Computed values

Task: estimate the r²SCAN+rVV10 result for C15H19ClN2Pd (P-1).
Answer: energy of formation -0.09 eV/atom